[DD-PBE0 on HSE06 geometries] gallium mononitride, defect pair of In at the Ga position and an interstitial F atom, charge 0, spin 1/2, about C1 symmetry, nucleus: Ga with 4 N at 1.90 to 1.93 Å, 1.9 Å from the atom with the most spin (remark: this charge is never the stable one; the isotropic part lacks core polarization): gallium-69 contact hyperfine constant = -102 MHz, axial hyperfine coupling constant b of ⁶⁹Ga (with A∥ = a + 2b) = 1.56 MHz
[DD-PBE0 on HSE06 geometries] β-Ga2O3 (C2/m), W on Ga's site, charge +1, spin 1, on the Ga site with 6 O at a mean 2.00 Å, about C1 symmetry, nucleus: Ga with 4 O at 1.83 to 1.85 Å, 3.38 Å from the atom with the most spin (remark: the isotropic part lacks core polarization): gallium-69 contact hyperfine constant = 35.5 MHz, axial hyperfine coupling constant b of ⁶⁹Ga (with A∥ = a + 2b) = 1.42 MHz
[DD-PBE0 on HSE06 geometries] gallium monoarsenide, interstitial W atom, charge +1, spin 1/2, about C3v symmetry, nucleus: Ga with 4 As at 2.37 to 2.48 Å and 1 W at 2.74 Å, 2.74 Å from the atom with the most spin (remark: the isotropic part lacks core polarization): gallium-69 contact hyperfine constant = -92.8 MHz, axial hyperfine coupling constant b of ⁶⁹Ga (with A∥ = a + 2b) = 2.55 MHz
[DD-PBE0 on HSE06 geometries] gallium monophosphide, defect pair of Te at the P position and a vacancy on the P sublattice, charge +1, spin 1/2, about C1 symmetry, nucleus: Ga with 2 P at 2.41 to 2.43 Å, 1 Ga at 2.70 Å and 1 Te at 2.89 Å, 3.46 Å from the atom with the most spin (remark: this charge is never the stable one; the isotropic part lacks core polarization): gallium-69 contact hyperfine constant = 193 MHz, axial hyperfine coupling constant b of ⁶⁹Ga (with A∥ = a + 2b) = 16.8 MHz